SevenNet-0+D3(BJ) (machine-learned potential) predicts that C10H6I6N2O2 in #2 (remark: doubtful: it relaxed to a cell whose proportions differ from the given one's by over 8%; without LO-TO splitting) has a top optical phonon of 3440 cm⁻¹.
MACE-MPA-0 (machine-learned potential) predicts that Pb3Te2Br2 in #12 (remark: without LO-TO splitting) has a top optical phonon of 112 cm⁻¹.
PET-OMAD-S+D3(BJ) (machine-learned potential) gives PbHg2BeTe4 in #160 (remark: without LO-TO splitting) a top optical phonon of 453 cm⁻¹.
r²SCAN predicts that Cu5Hg in Cmmm (remark: without LO-TO splitting) has a top optical phonon of 214 cm⁻¹.
PET-MAD-S 1.6 (machine-learned potential) predicts that AlIn5P6 in P31m (remark: without LO-TO splitting) has a top optical phonon of 402 cm⁻¹.
MACE-MPA-0 (machine-learned potential) gives CaB2O4 in #87 (remark: without LO-TO splitting) a top optical phonon of 1089 cm⁻¹.
PET-OMat-S (machine-learned potential) predicts that TiTa4Fe5 in P4/mmm (remark: without LO-TO splitting) has a top optical phonon of 285 cm⁻¹.
PET-OMat-S (machine-learned potential) predicts that MgCoSn2 in #63 (remark: without LO-TO splitting) has a top optical phonon of 204 cm⁻¹.